First-principles data

## Ca3 La2 (R-3m), neutral native Ca interstitial, 35-atom cell, Ca-rich
MACE-MPA-0 (machine-learned potential) results
E_form: 1.88 eV

## KSrRhH6 (F-43m), neutral Rh vacancy, 36-atom cell, from the pure elements
PBEsol results
E_form: 4.41 eV

## Be1 H2 (I-42d), neutral native H interstitial, 48-atom cell, Be-rich
r2SCAN results
E_form: 2.81 eV

## Fr1 In1 Tl2 (P21/m), neutral Tl vacancy (site 2 of 2), 32-atom cell, from the pure elements
r2SCAN results
remark: doubtful: it includes the strain energy of another functional's geometry
E_form: 0.33 eV

## SrPt5Sb (P-1), neutral Sb-on-Pt antisite (site 2 of 5), 42-atom cell, from the pure elements
r2SCAN+SOC results
remark: doubtful: it includes the strain energy of another functional's geometry
E_form: 0.84 eV

## Ca1 Cu6 Pd6 (C2/m), neutral Cu vacancy (site 2 of 2), 26-atom cell, from the pure elements
r2SCAN+SOC results
remark: doubtful: it includes the strain energy of another functional's geometry
E_form: 1.26 eV

## Ba1 Br2 H4 O2 (C2/c), neutral H vacancy (site 2 of 2), 36-atom cell, from the pure elements
r2SCAN results
E_form: 2.68 eV

## As1 Os1 Zr1 (P31m), neutral As vacancy (next to 3 Os and 6 Zr), 27-atom cell, from the pure elements
r2SCAN results
E_form: 3.18 eV

## Mn1 Te6 Ti2 (P-3m1), neutral Ti on the Mn site, 36-atom cell, from the pure elements
r2SCAN+rVV10 results
remark: doubtful: it includes the strain energy of another functional's geometry
E_form: -1.16 eV

## SrMg7Al5 (Cm), neutral Mg-on-Al antisite (12-fold site), 26-atom cell, from the pure elements
rSCAN results
remark: doubtful: it includes the strain energy of another functional's geometry
E_form: 0.01 eV

## K3ReC4N4O2 (P-1), neutral O vacancy, 28-atom cell, from the pure elements
PBEsol results
E_form: 3.73 eV

## C2 Cr2 N3 Ti3 (R-3m), neutral Ti vacancy (next to 3 C and 3 N), 40-atom cell, from the pure elements
OFR2 results
remark: doubtful: it includes the strain energy of another functional's geometry
E_form: 5.65 eV